Simulation summary

Formula, Space group, System, Theory, Result
Ag2SiS3, "P21/c, no. 14", element: Ag, "r2SCAN, harmonic", "lowest Γ-point optical phonon frequency (r2SCAN, negative if imaginary) 27 1/cm; largest vibrational wavenumber at the Brillouin-zone centre (r2SCAN, LO shift omitted) 592 1/cm; minimum r2SCAN phonon frequency at cell-doubling zone-boundary points (negative if imaginary) 20 1/cm; r2SCAN most negative phonon frequency (0 if no imaginary modes) 0 1/cm; maximum phonon energy ħω_max (r²SCAN) 592 1/cm; average phonon frequency (r2SCAN) 211 1/cm"
intermetallic SmCuIn2, "I4/mmm, no. 139", -, "r2SCAN, harmonic", "lowest Γ-point optical phonon frequency (r2SCAN, negative if imaginary) 55 1/cm; largest vibrational wavenumber at the Brillouin-zone centre (r2SCAN, LO shift omitted) 163 1/cm; minimum r2SCAN phonon frequency at cell-doubling zone-boundary points (negative if imaginary) -8 1/cm; r2SCAN most negative phonon frequency (0 if no imaginary modes) -8 1/cm; maximum phonon energy ħω_max (r²SCAN) 165 1/cm"
In5P3Te3, "Pmm2, no. 25", -, "r2SCAN, harmonic", "lowest Γ-point optical phonon frequency (r2SCAN, negative if imaginary) 27 1/cm; largest vibrational wavenumber at the Brillouin-zone centre (r2SCAN, LO shift omitted) 330 1/cm; minimum r2SCAN phonon frequency at cell-doubling zone-boundary points (negative if imaginary) 17 1/cm; r2SCAN most negative phonon frequency (0 if no imaginary modes) 0 1/cm; maximum phonon energy ħω_max (r²SCAN) 331 1/cm; average phonon frequency (r2SCAN) 156 1/cm"
neodymium zinc selenide Nd4ZnSe3, "I4/mmm, no. 139", element: Zn, "r2SCAN, harmonic", "lowest Γ-point optical phonon frequency (r2SCAN, negative if imaginary) 74 1/cm; largest vibrational wavenumber at the Brillouin-zone centre (r2SCAN, LO shift omitted) 176 1/cm; minimum r2SCAN phonon frequency at cell-doubling zone-boundary points (negative if imaginary) 48 1/cm; r2SCAN most negative phonon frequency (0 if no imaginary modes) 0 1/cm; maximum phonon energy ħω_max (r²SCAN) 176 1/cm; average phonon frequency (r2SCAN) 124 1/cm"
LiPa3O8, Pm-3m, -, "r2SCAN, harmonic", "lowest Γ-point optical phonon frequency (r2SCAN, negative if imaginary) 85 1/cm; largest vibrational wavenumber at the Brillouin-zone centre (r2SCAN, LO shift omitted) 675 1/cm; minimum r2SCAN phonon frequency at cell-doubling zone-boundary points (negative if imaginary) -30 1/cm; r2SCAN most negative phonon frequency (0 if no imaginary modes) -30 1/cm; maximum phonon energy ħω_max (r²SCAN) 675 1/cm"
In2AlN3, Cmc21, -, "r2SCAN, harmonic", "lowest Γ-point optical phonon frequency (r2SCAN, negative if imaginary) 106 1/cm; largest vibrational wavenumber at the Brillouin-zone centre (r2SCAN, LO shift omitted) 696 1/cm; minimum r2SCAN phonon frequency at cell-doubling zone-boundary points (negative if imaginary) 77 1/cm; r2SCAN most negative phonon frequency (0 if no imaginary modes) 0 1/cm; maximum phonon energy ħω_max (r²SCAN) 753 1/cm; average phonon frequency (r2SCAN) 397 1/cm"
neodymium sesquisulfide, "Pnma, no. 62", -, "r2SCAN, harmonic", "lowest Γ-point optical phonon frequency (r2SCAN, negative if imaginary) 48 1/cm; largest vibrational wavenumber at the Brillouin-zone centre (r2SCAN, LO shift omitted) 327 1/cm; minimum r2SCAN phonon frequency at cell-doubling zone-boundary points (negative if imaginary) 28 1/cm; r2SCAN most negative phonon frequency (0 if no imaginary modes) 0 1/cm; maximum phonon energy ħω_max (r²SCAN) 328 1/cm; average phonon frequency (r2SCAN) 180 1/cm"
LiMnHfSe4, Imma, -, "r2SCAN, harmonic", "lowest Γ-point optical phonon frequency (r2SCAN, negative if imaginary) 47 1/cm; largest vibrational wavenumber at the Brillouin-zone centre (r2SCAN, LO shift omitted) 352 1/cm; minimum r2SCAN phonon frequency at cell-doubling zone-boundary points (negative if imaginary) 24 1/cm; r2SCAN most negative phonon frequency (0 if no imaginary modes) 0 1/cm; maximum phonon energy ħω_max (r²SCAN) 352 1/cm; average phonon frequency (r2SCAN) 162 1/cm"
barium tungsten oxide BaW2O6, "C2/m, no. 12", element: Ba, "r2SCAN, harmonic", "lowest Γ-point optical phonon frequency (r2SCAN, negative if imaginary) 83 1/cm; largest vibrational wavenumber at the Brillouin-zone centre (r2SCAN, LO shift omitted) 769 1/cm; minimum r2SCAN phonon frequency at cell-doubling zone-boundary points (negative if imaginary) 34 1/cm; r2SCAN most negative phonon frequency (0 if no imaginary modes) 0 1/cm; maximum phonon energy ħω_max (r²SCAN) 802 1/cm; average phonon frequency (r2SCAN) 361 1/cm"
silver mercury tin telluride Ag2HgSnTe4, "I-4, no. 82", -, "r2SCAN+rVV10, harmonic", "lowest Γ-point optical phonon frequency (r2SCAN, negative if imaginary) 18 1/cm; largest vibrational wavenumber at the Brillouin-zone centre (r2SCAN, LO shift omitted) 178 1/cm; minimum r2SCAN phonon frequency at cell-doubling zone-boundary points (negative if imaginary) 17 1/cm; r2SCAN most negative phonon frequency (0 if no imaginary modes) 0 1/cm; maximum phonon energy ħω_max (r²SCAN) 185 1/cm; average phonon frequency (r2SCAN) 96 1/cm"
BiSc3(BO3)4, R32, -, "r2SCAN, harmonic", "lowest Γ-point optical phonon frequency (r2SCAN, negative if imaginary) -63 1/cm; largest vibrational wavenumber at the Brillouin-zone centre (r2SCAN, LO shift omitted) 1271 1/cm; minimum r2SCAN phonon frequency at cell-doubling zone-boundary points (negative if imaginary) 48 1/cm; r2SCAN most negative phonon frequency (0 if no imaginary modes) -63 1/cm; maximum phonon energy ħω_max (r²SCAN) 1402 1/cm"
Ca2ZnSe3, Cc, -, "r2SCAN+rVV10, harmonic", "lowest Γ-point optical phonon frequency (r2SCAN, negative if imaginary) 53 1/cm; largest vibrational wavenumber at the Brillouin-zone centre (r2SCAN, LO shift omitted) 250 1/cm; minimum r2SCAN phonon frequency at cell-doubling zone-boundary points (negative if imaginary) 40 1/cm; r2SCAN most negative phonon frequency (0 if no imaginary modes) 0 1/cm; maximum phonon energy ħω_max (r²SCAN) 283 1/cm; average phonon frequency (r2SCAN) 147 1/cm"
scandium nickel germanide ScNiGe, "Pnma, no. 62", -, "r2SCAN, harmonic", "lowest Γ-point optical phonon frequency (r2SCAN, negative if imaginary) 94 1/cm; largest vibrational wavenumber at the Brillouin-zone centre (r2SCAN, LO shift omitted) 289 1/cm; minimum r2SCAN phonon frequency at cell-doubling zone-boundary points (negative if imaginary) 70 1/cm; r2SCAN most negative phonon frequency (0 if no imaginary modes) 0 1/cm; maximum phonon energy ħω_max (r²SCAN) 293 1/cm; average phonon frequency (r2SCAN) 185 1/cm"
yttrium indium sulfide YInS3, "Pnma, no. 62", -, "r2SCAN, harmonic", "lowest Γ-point optical phonon frequency (r2SCAN, negative if imaginary) -42 1/cm; largest vibrational wavenumber at the Brillouin-zone centre (r2SCAN, LO shift omitted) 332 1/cm; minimum r2SCAN phonon frequency at cell-doubling zone-boundary points (negative if imaginary) -39 1/cm; r2SCAN most negative phonon frequency (0 if no imaginary modes) -42 1/cm; maximum phonon energy ħω_max (r²SCAN) 357 1/cm"
La2Si3O9, "P63/m, no. 176", -, "r2SCAN, harmonic", "lowest Γ-point optical phonon frequency (r2SCAN, negative if imaginary) 71 1/cm; largest vibrational wavenumber at the Brillouin-zone centre (r2SCAN, LO shift omitted) 1079 1/cm; minimum r2SCAN phonon frequency at cell-doubling zone-boundary points (negative if imaginary) 43 1/cm; r2SCAN most negative phonon frequency (0 if no imaginary modes) 0 1/cm; maximum phonon energy ħω_max (r²SCAN) 1088 1/cm; average phonon frequency (r2SCAN) 455 1/cm"
MoSi2-type Ti2Zn, I4/mmm, -, "r2SCAN, harmonic", "lowest Γ-point optical phonon frequency (r2SCAN, negative if imaginary) 195 1/cm; largest vibrational wavenumber at the Brillouin-zone centre (r2SCAN, LO shift omitted) 288 1/cm; minimum r2SCAN phonon frequency at cell-doubling zone-boundary points (negative if imaginary) 40 1/cm; r2SCAN most negative phonon frequency (0 if no imaginary modes) 0 1/cm; maximum phonon energy ħω_max (r²SCAN) 292 1/cm; average phonon frequency (r2SCAN) 187 1/cm"
SrGeTeO6, "P312, no. 149", -, "r2SCAN, harmonic", "lowest Γ-point optical phonon frequency (r2SCAN, negative if imaginary) 126 1/cm; largest vibrational wavenumber at the Brillouin-zone centre (r2SCAN, LO shift omitted) 715 1/cm; minimum r2SCAN phonon frequency at cell-doubling zone-boundary points (negative if imaginary) 61 1/cm; r2SCAN most negative phonon frequency (0 if no imaginary modes) 0 1/cm; maximum phonon energy ħω_max (r²SCAN) 740 1/cm; average phonon frequency (r2SCAN) 396 1/cm"
tantalum rhenium silicide TaReSi, "P-62m, no. 189", -, "r2SCAN+rVV10, harmonic", "lowest Γ-point optical phonon frequency (r2SCAN, negative if imaginary) 80 1/cm; largest vibrational wavenumber at the Brillouin-zone centre (r2SCAN, LO shift omitted) 474 1/cm; minimum r2SCAN phonon frequency at cell-doubling zone-boundary points (negative if imaginary) 48 1/cm; r2SCAN most negative phonon frequency (0 if no imaginary modes) 0 1/cm; maximum phonon energy ħω_max (r²SCAN) 515 1/cm; average phonon frequency (r2SCAN) 219 1/cm"
lanthanum rhodium germanide La2Rh2Ge, "C2/c, no. 15", -, "r2SCAN, harmonic", "lowest Γ-point optical phonon frequency (r2SCAN, negative if imaginary) 50 1/cm; largest vibrational wavenumber at the Brillouin-zone centre (r2SCAN, LO shift omitted) 197 1/cm; minimum r2SCAN phonon frequency at cell-doubling zone-boundary points (negative if imaginary) 26 1/cm; r2SCAN most negative phonon frequency (0 if no imaginary modes) 0 1/cm; maximum phonon energy ħω_max (r²SCAN) 198 1/cm; average phonon frequency (r2SCAN) 102 1/cm"
lanthanum zirconium oxide pyrochlore, -, element: La, "r2SCAN, harmonic", "lowest Γ-point optical phonon frequency (r2SCAN, negative if imaginary) 54 1/cm; largest vibrational wavenumber at the Brillouin-zone centre (r2SCAN, LO shift omitted) 737 1/cm; minimum r2SCAN phonon frequency at cell-doubling zone-boundary points (negative if imaginary) 55 1/cm; r2SCAN most negative phonon frequency (0 if no imaginary modes) 0 1/cm; maximum phonon energy ħω_max (r²SCAN) 747 1/cm; average phonon frequency (r2SCAN) 310 1/cm"
V-phase Sc2AlSi2, -, -, "r2SCAN, harmonic", "lowest Γ-point optical phonon frequency (r2SCAN, negative if imaginary) 142 1/cm; largest vibrational wavenumber at the Brillouin-zone centre (r2SCAN, LO shift omitted) 436 1/cm; minimum r2SCAN phonon frequency at cell-doubling zone-boundary points (negative if imaginary) 110 1/cm; r2SCAN most negative phonon frequency (0 if no imaginary modes) 0 1/cm; maximum phonon energy ħω_max (r²SCAN) 440 1/cm; average phonon frequency (r2SCAN) 254 1/cm"
strontium orthoarsenate, "R-3m, no. 166", -, "r2SCAN+rVV10, harmonic", "lowest Γ-point optical phonon frequency (r2SCAN, negative if imaginary) 16 1/cm; largest vibrational wavenumber at the Brillouin-zone centre (r2SCAN, LO shift omitted) 879 1/cm; minimum r2SCAN phonon frequency at cell-doubling zone-boundary points (negative if imaginary) -39 1/cm; r2SCAN most negative phonon frequency (0 if no imaginary modes) -39 1/cm; maximum phonon energy ħω_max (r²SCAN) 938 1/cm"
sodium tin selenide NaSn4Se5, "I4/m, no. 87", -, "r2SCAN+rVV10, harmonic", "lowest Γ-point optical phonon frequency (r2SCAN, negative if imaginary) 48 1/cm; largest vibrational wavenumber at the Brillouin-zone centre (r2SCAN, LO shift omitted) 192 1/cm; minimum r2SCAN phonon frequency at cell-doubling zone-boundary points (negative if imaginary) 33 1/cm; r2SCAN most negative phonon frequency (0 if no imaginary modes) 0 1/cm; maximum phonon energy ħω_max (r²SCAN) 192 1/cm; average phonon frequency (r2SCAN) 98 1/cm"
intermetallic BaPd2In3, "Cmcm, no. 63", element: In, "r2SCAN, harmonic", "lowest Γ-point optical phonon frequency (r2SCAN, negative if imaginary) 48 1/cm; largest vibrational wavenumber at the Brillouin-zone centre (r2SCAN, LO shift omitted) 208 1/cm; minimum r2SCAN phonon frequency at cell-doubling zone-boundary points (negative if imaginary) 30 1/cm; r2SCAN most negative phonon frequency (0 if no imaginary modes) 0 1/cm; maximum phonon energy ħω_max (r²SCAN) 208 1/cm; average phonon frequency (r2SCAN) 105 1/cm"
TbAgOSe, P4/nmm, element: Ag, "r2SCAN, harmonic", "lowest Γ-point optical phonon frequency (r2SCAN, negative if imaginary) 29 1/cm; largest vibrational wavenumber at the Brillouin-zone centre (r2SCAN, LO shift omitted) 508 1/cm; minimum r2SCAN phonon frequency at cell-doubling zone-boundary points (negative if imaginary) -25 1/cm; r2SCAN most negative phonon frequency (0 if no imaginary modes) -25 1/cm; maximum phonon energy ħω_max (r²SCAN) 582 1/cm"
YGeTe3, "R-3, no. 148", -, "r2SCAN+rVV10, harmonic", "lowest Γ-point optical phonon frequency (r2SCAN, negative if imaginary) 41 1/cm; largest vibrational wavenumber at the Brillouin-zone centre (r2SCAN, LO shift omitted) 292 1/cm; minimum r2SCAN phonon frequency at cell-doubling zone-boundary points (negative if imaginary) 21 1/cm; r2SCAN most negative phonon frequency (0 if no imaginary modes) 0 1/cm; maximum phonon energy ħω_max (r²SCAN) 292 1/cm; average phonon frequency (r2SCAN) 122 1/cm"